Simulation summary

1. rhombohedral CoAlO3 [#148], temperature: 300: Boltzmann equation in PET-MAD, on a structure that the potential relaxed and DFT didn't MLIP-BTE fraction of phonon thermal conductivity arising from intermode tunneling at room temperature 0.70 %, MLIP-BTE ratio of four-phonon to total scattering for heat-conducting modes at room temperature 2.2 %, phonon MFP at 50% of cumulative κL at room temperature from the Boltzmann transport equation with an MLIP 65.9 nm, 300 K lattice thermal conductivity (LTC) along a from the Peierls–Boltzmann equation using a machine-learned potential 36.15 W/mK, κ_lat along the b axis at room temperature from the phonon Boltzmann equation with a machine-learned potential 36.15 W/mK, MLIP-based BTE lattice thermal conductivity along c at room temperature 34.17 W/mK
2. trigonal Li2Ca7O8 [#164], temperature: 300, grain: 20: Boltzmann equation in PET-MAD, on a structure that the potential relaxed and DFT didn't MLIP-BTE fraction of phonon thermal conductivity arising from intermode tunneling at room temperature 7.17 %, MLIP-BTE ratio of four-phonon to total scattering for heat-conducting modes at room temperature 8.1 %, phonon MFP at 50% of cumulative κL at room temperature from the Boltzmann transport equation with an MLIP 17.5 nm, 300 K lattice thermal conductivity (LTC) along a from the Peierls–Boltzmann equation using a machine-learned potential 13.03 W/mK, κ_lat along the b axis at room temperature from the phonon Boltzmann equation with a machine-learned potential 13.03 W/mK, MLIP-based BTE lattice thermal conductivity along c at room temperature 9.70 W/mK